Computed values

crystal  case  theory  result
gaseous Hf(OSi(CH3)(OSiH3)2)(MeCp)(CH3)2  -  ωB97X-D3(BJ)  electric dipole moment 1.10 D
gaseous Hf(C9H20N3)2Cl2 (C9H20N3 has SMILES CCN=C([N-]C(C)(C)C)N(C)C)  from the crystal with space group P21/c, 4 formula units per primitive cell, hypothetical packing copied from the Zr analogue, an ordered model of a disordered crystal  rev-vdW-DF2  electric dipole moment 7.37 D; average Hf–Cl bond length 2.410 Å; average Hf–N bond length 2.208 Å
gaseous Ni(OH)(iPr-amd)  name: (N,N'-diisopropylacetamidinato)(hydroxo)nickel  ωB97M-V without VV10//ωB97X-D3(BJ)  electric dipole moment 4.26 D
gaseous Rh(GeH2Cl)(CO)2  -  ωB97X-D3(BJ)  electric dipole moment 0.92 D
gaseous CH3GeH2SiH(CH3)CH3  -  ωB97X-D3(BJ)  electric dipole moment 1.37 D
gaseous OsO3(BCl2O)Cl  -  ωB97X-D3(BJ)  electric dipole moment 1.53 D
gaseous W(CH3)5Br  -  ωB97X-D3(BJ)  electric dipole moment 1.93 D
gaseous TiCl3(dmae)  name: trichloro(2-dimethylaminoethoxo)titanium  ωB97M-V without VV10//ωB97X-D3(BJ)  electric dipole moment 7.05 D